{"formula": "WO2", "case": "sheet", "xc": "HSE06", "ionization potential [eV]": 7.0}
{"formula": "L10 NiPd", "xc": "PBEsol", "density of states within about 0.4 eV of the Fermi level [states/eV per atom]": 1.492, "spin polarisation near the Fermi level [%]": -57.19, "shear modulus (Hill average) [GPa]": 83.15, "Young's modulus (Hill average) [GPa]": 220.4, "largest spin moment on one atom [μB]": 0.804, "Poisson's ratio (Hill average)": 0.325}
{"formula": "rhombohedral ZnSiSe3(11-20) slab", "sg": "R3c, no. 161", "case": "9.7 Å thin film", "xc": "PBE", "remark": "doubtful: the cells may differ in a second way, such as a distortion that only some of them made, so their differences needn't come from the stated change", "ionization potential [eV]": 5.6}
{"formula": "orthorhombic ordered W0.6Mo0.4Si2(001) slab", "sg": "Fmmm, no. 69", "case": "11.3 Å thin film", "xc": "PBEsol", "surface energy [J/m²]": 2.4}
{"formula": "trigonal HfSn4S10", "sg": "P-3m1, no. 164", "case": "antimony substitutional on sulfur (SbS) (site 3 of 5), Sb doping level: 3.33%", "xc": "PBE+D3(BJ)", "lattice constant a [Å]": 3.659, "lattice constant c [Å]": 29.17, "mean distance from the doped site to its 3 nearest neighbours [Å]": 2.922, "change in volume per atom [%]": 1.005}
{"formula": "monoclinic AgAl5(001) slab", "sg": "P2/m, no. 10", "case": "20.8 Å thin film", "xc": "LDA", "surface energy [J/m²]": 1.0}
{"formula": "nisbite (NiSb2)", "case": "(010) slab, 6.4 Å thin film", "xc": "LDA", "surface energy [J/m²]": 1.2}
{"formula": "trigonal MnFe2Ni9(0001) slab", "sg": "P-3m1, no. 164", "case": "6.1 Å thin film", "xc": "SevenNet-0 (machine-learned potential)", "surface energy [J/m²]": 1.7}
{"formula": "defect chalcopyrite HgIn2Te4", "sg": "I-4, no. 82", "case": "zirconium substitutional on indium (ZrIn) (site 1 of 2), Zr doping level: 25%", "expt.": "undoped HgIn2Te4 (defect chalcopyrite, I-4): band gap 0.86 eV (298 K, structure assignment uncertain)", "xc": "LAK", "theoretical widest gap near the Fermi level [eV]": 0.990, "theoretical gap between filled and empty levels [eV]": 0.000}
{"formula": "T2-phase NaNbO3", "expt.": "NaNbO3 (Pbcm): band gap 3.48 eV", "xc": "mBJ", "theoretical band gap [eV]": 2.6}
{"formula": "cubic ordered Cs0.25Rb0.75H", "sg": "Pm-3m, no. 221", "xc": "PBEsol", "static dielectric constant": 10}
{"formula": "monoclinic Na2Au2PbGe", "sg": "Cm, no. 8", "xc": "optB86b-vdW", "density of states within about 0.4 eV of the Fermi level [states/eV per atom]": 0.288}
{"formula": "monoclinic Cr3Te4", "xc": "HSE06", "theoretical band gap [eV]": 0.0}
{"formula": "W2S3Te", "sg": "P3m1", "case": "As substituting for S (site 3 of 3), 1 in 12", "xc": "rev-vdW-DF2", "lattice constant a [Å]": 3.274, "lattice constant c [Å]": 12.66, "mean distance from the doped site to its 3 nearest neighbours [Å]": 2.561, "change in volume per atom [%]": -0.098}
{"formula": "Ga5As3Sb2", "sg": "Cm", "case": "(010) surface, 4.2 Å film", "expt.": "GaAs0.6Sb0.4 (alloy, F-43m): band gap 0.95 eV (298 K, E0 transition; flash-evaporated films and bulk samples, optical measurement)", "xc": "PBE", "theoretical band gap [eV]": 1.2}
{"formula": "trigonal ordered Si0.5Ge0.5", "sg": "P3m1, no. 156", "case": "neutral germanium-site vacancy (VGe) (site 1 of 6), supercell of 36 atoms, under silicon-rich conditions", "xc": "MACE-MPA-0 (machine-learned potential)", "formation energy [eV]": 2.8}
{"formula": "AgSnSe2", "sg": "R-3m", "case": "(11-20) surface, 4.1 Å film", "xc": "PBE", "work function [eV]": 5.1}
{"formula": "CuPt-ordered In0.5Al0.5P(11-20) slab", "sg": "R3m, no. 160", "case": "4.0 Å thin film", "xc": "HSE06@PBE", "ionization potential [eV]": 6.2}
{"formula": "orthorhombic Ta2O5(010) slab", "sg": "Cmmm, no. 65", "case": "12.9 Å thin film", "xc": "r2SCAN+rVV10", "remark": "doubtful: it includes the strain energy of another functional's geometry", "surface energy [J/m²]": 0.9}
{"formula": "Ga2AlAs3", "sg": "P3m1", "case": "(11-20) surface, 10.2 Å film", "xc": "PBE", "surface energy [J/m²]": 0.6}
{"formula": "α-cristobalite SiO2", "case": "neutral oxygen-site vacancy (VO), supercell size: 24 atoms", "expt.": "undoped SiO2 (amorphous, fused silica): band gap 9.0 eV (298 K)", "xc": "HSE06@PBE", "theoretical widest gap near the Fermi level [eV]": 6.960, "theoretical gap between filled and empty levels [eV]": 6.960}
{"formula": "Mg3CdO4", "sg": "Pm-3m", "xc": "r2SCAN+rVV10", "remark": "doubtful: it includes the strain energy of another functional's geometry", "energy of mixing from MgO and CdO in the Fm-3m structure [meV/atom]": 154.4}
{"formula": "rhombohedral Al5N2P2As", "sg": "R3m, no. 160", "case": "neutral nitrogen-site vacancy (VN) (site 1 of 2), 30-atom supercell, elemental reference states", "xc": "PBEsol", "formation energy [eV]": 3.2}
{"formula": "orthorhombic ordered AlP0.25Sb0.75", "sg": "Amm2, no. 38", "xc": "PBEsol", "elastic Debye temperature [K]": 315.2}